Computed values

1. Ba₃BiRuIrO₉ (Cc, no. 9), (1 1 0)-oriented surface, top layer half a plane of Ba₂Bi₂, then O and 2 O, from the bulk band edges: DFT-HSE06 electron affinity 2.2 eV
2. hexagonal GdInO₃, (101̄0)-oriented surface, top layer O, then GdInO, O and GdInO₃, from the bulk band edges: DFT-r2SCAN electron affinity 3.0 eV
3. C₈H₈Br₂CoN₂S₂ (C2/c, no. 15), (1 0 1̄)-oriented surface, top layer Br, then 2 H, from the bulk band edges: DFT-HSE06 electron affinity 4.0 eV
4. CuAl₂AsSe₂ (I4̄m2, no. 119), (0 0 1)-oriented surface, top layer half a plane of Cu, then Se, from the bulk band edges: DFT-r2SCAN electron affinity 3.7 eV
5. Na₄MoO₂N₂ (P1̄, no. 2), (0 1 1)-oriented surface, top layer Na, then Na and N, from the bulk band edges: DFT-r2SCAN electron affinity 0.7 eV
6. Ca2TaN3 (Cmc21), (110) surface, ending in N over CaTaN, from the bulk band edges: DFT-r2SCAN electron affinity 0.7 eV
7. Mg₂NF (I4₁/amd, no. 141), (1 0 1)-oriented surface, top layer F, then Mg, from the bulk band edges: DFT-r2SCAN electron affinity 0.9 eV
8. FeTe (Cmme, no. 67), (0 0 1)-oriented surface, top layer Te, then 2 Fe, from the bulk band edges: r²SCAN+rVV10 electron affinity 4.1 eV
9. YSbF₈ (P2₁/m, no. 11), (1 0 1)-oriented surface, top layer 2 F, then 2 F and F, from the bulk band edges: DFT-r2SCAN electron affinity 5.2 eV
10. CaVO₃ (P1̄, no. 2), (0 1 0)-oriented surface, top layer O, then Ca, from the bulk band edges: r²SCAN+U electron affinity 1.5 eV
11. BaZnMnF₆ (P312, no. 149), (101̄0)-oriented surface, top layer 2 F, then Mn, from the bulk band edges: r²SCAN+U electron affinity 2.3 eV
12. K₃CeP₂S₈ (P2₁/c, no. 14), (1 0 0)-oriented surface, top layer P, then 2 S, from the bulk band edges: DFT-HSE06 electron affinity 2.4 eV
13. Ba2TeSe5 (Cm), (110) surface, ending in BaSe2 over Te, from the bulk band edges: r²SCAN+rVV10 electron affinity 3.8 eV
14. CaTi2O5 (Pbam), (010) surface, ending in half a plane of Ti2O2 over O, from the bulk band edges: DFT-HSE06 electron affinity 4.4 eV
15. CaLa₂O₄ (Pnma, no. 62), (0 0 1)-oriented surface, top layer O, then O and Ca, from the bulk band edges: DFT-r2SCAN electron affinity 1.8 eV
16. Ti2FeNiSb2 (R3m), (01-12) surface, ending in 2 Ti over FeNi, from the bulk band edges: DFT-r2SCAN electron affinity 2.8 eV
17. MgNiO3 (Pnma), (010) surface, ending in O over Ni, from the bulk band edges: DFT-HSE06 electron affinity 7.4 eV
18. anorpiment (As2S3) (P-1), (001) surface, ending in S over As, S, As, S and S, from the bulk band edges: DFT-HSE06 electron affinity 3.4 eV
19. Sr₂Al₆O₁₁ (Pnnm, no. 58), (0 1 0)-oriented surface, top layer Sr, then SrO₂, from the bulk band edges: DFT-r2SCAN electron affinity -0.4 eV
20. MgZnCoF₆ (P3̄1c, no. 163), (112̄0)-oriented surface, top layer 3 F, then MgZnCo, from the bulk band edges: r²SCAN+U electron affinity 3.6 eV
21. MgMn(CO3)2 (R-3), (10-14) surface, ending in O over O and MgMnC2O2, from the bulk band edges: DFT-HSE06 electron affinity 1.6 eV
22. Cu₅O₂(PO₄)₂ (P1̄, no. 2), (0 0 1)-oriented surface, top layer 2 O, then Cu, from the bulk band edges: DFT-r2SCAN electron affinity 5.7 eV
23. C₉H₄FeN₂O₄ (P2₁/c, no. 14), (1 0 2̄)-oriented surface, top layer OH, then H, from the bulk band edges: DFT-HSE06 electron affinity 2.3 eV
24. Sr₄IrO₆ (R3̄c, no. 167), (011̄2)-oriented surface, top layer half a plane of Sr, then O, from the bulk band edges: DFT-r2SCAN (remark: The ionisation energy lies outside the usual range, so it may be wrong) electron affinity 0.9 eV